Computed values

InGaZnO₄ in the amorphous phase, Ga atom (bonded to 4 O; 3.49 Å from the defect) at an O vacancy holding one H (charge -1; as H on metal; the missing O was bonded to 1 Ga and 2 Zn; nearest metals Ga at 1.8 Å, Zn at 2.1 Å, In at 2.5 Å, Zn at 3.0 Å and Zn at 3.4 Å) | HSE06 on r²SCAN geometries (remark: such values missed their lab check; a learned potential made the glass; metals trap two of the electrons, and in HSE06 such forms are almost never as stable as charge +1; includes a lasting rearrangement of the glass; the sign means little, as η is near 1) | quadrupole coupling C_Q of ⁷¹Ga: 14.1 MHz
amorphous Ga-Zn-O with Ga:Zn = 1:2, Ga atom (bonded to 4 O; 3.64 Å from the defect) at interstitial H (charge -1; as a hydroxyl; nearest metals Ga at 2.3 Å, Zn at 2.3 Å, Zn at 2.4 Å, Zn at 2.6 Å and Zn at 2.7 Å) | HSE06 on r²SCAN geometries (remark: such values missed their lab check; a learned potential made the glass; metals trap two of the electrons, and in HSE06 such forms are almost never as stable as charge +1; includes a lasting rearrangement of the glass) | quadrupole coupling C_Q of ⁷¹Ga: -14.2 MHz